Computed values

Within DFT-PBE, Mg3ZnO4 (R-3m) is found to have a V/N of 9.8 Å3/atom.